Calculated properties

Compound	System	Method	Remark	NQCC C_Q for Ga-71 [MHz]
amorphous In-Ga oxide (In:Ga = 1:5)	Ga atom (bonded to 5 O; 3.78 Å from the defect) at an O vacancy holding one H (charge +1; as H on metal; the missing O was bonded to 1 In and 2 Ga; nearest metals Ga at 1.7 Å, In at 2.1 Å, Ga at 2.3 Å, Ga at 3.2 Å and Ga at 3.4 Å)	HSE06 on r2SCAN geometries	such values missed their lab check; a learned potential made the glass	15.0